DFT results

r2SCAN predicts that a Zn atom (with a share of the trapped electrons; neighbours O at 1.97, 2.03 and 2.18 Å; nearest metal Ga at 2.44 Å; 1.89 Å from the defect) at an O vacancy holding one H (charge -1; as H on metal; the missing O was bonded to 1 In, 1 Ga and 2 Zn; nearest metals Ga at 1.7 Å, Zn at 1.9 Å, In at 2.4 Å, Zn at 2.5 Å and Ga at 3.5 Å) in InGaZnO4 quenched into the amorphous state at 3 K ps⁻¹ (remark: such values missed their lab check; a learned potential made the glass; it may ionize in a larger cell; metals trap two of the electrons, and in HSE06 such forms are almost never as stable as charge +1; the sign means little, as η is near 1) has a ⁶⁷Zn C_Q of -17.1 MHz and an EFG asymmetry parameter η of 0.95.